First-principles data

[RPBE] Sn4GeSeTe4 (space group Cm), neutral Sn vacancy (site 3 of 4), 30-atom cell: calculated gap between filled and empty levels = 0.000 eV
[rVV10] HfSnS2Se2 (space group P3m1, trigonal), N(S) (next to 3 Hf), substituted fraction x = 1/8: calculated gap between filled and empty levels = 0.000 eV
[B3LYP] BSbO4 (space group I41/amd, tetragonal): calculated gap between filled and empty levels = 3.691 eV
[PBE] InGa3AlAs5 (space group Cm, monoclinic), Sn(Ga) (site 2 of 3), substituted fraction x = 1/9: calculated gap between filled and empty levels = 0.000 eV
[PBEsol] ordered InP0.25As0.75 (space group R3m, rhombohedral), C(As) (site 1 of 3), substituted fraction x = 1/12: calculated gap between filled and empty levels = 0.000 eV
[PBEsol] Ga2PSb (space group R3m), neutral Sb vacancy (site 1 of 2), 32-atom cell: calculated gap between filled and empty levels = 0.000 eV
[PBE0@PBE] Li3SbS3 (space group R-3, rhombohedral), Si(Sb), substituted fraction x = 1/4: calculated gap between filled and empty levels = 2.035 eV, net spin moment of the cell = 1 μB, largest spin moment on one atom = 0.246 μB
[PBE] ordered In0.5Ga0.5As (space group P1, triclinic), Cd(In) (site 2 of 3), substituted fraction x = 1/6: calculated gap between filled and empty levels = 0.000 eV